First-principles data

## Bi4As2Se3 (P-3m1, #164)
DFT (LDA) results
lowest zone-center optical phonon frequency (negative if imaginary): 26.10 cm^-1

## PbMg2Se4 (I-42m, #121)
DFT (LDA) results
lowest zone-center optical phonon frequency (negative if imaginary): 60.89 cm^-1